Calculated properties

r2SCAN on HSE06 geometries predicts that Sn on Zn's site next to a vacancy of Zn in wurtzite ZnO [P63mc] (charge +2, spin 1, about Cs symmetry, nucleus: Zn with 4 O at 1.94 to 2.01 Å, 2.01 Å from the atom with the most spin, mean of 2 alike) (remark: the isotropic part lacks core polarization) has an isotropic ⁶⁷Zn hyperfine coupling a of -11.2 MHz and an axial ⁶⁷Zn hyperfine coupling b (A∥ = a + 2b) of -1.33 MHz.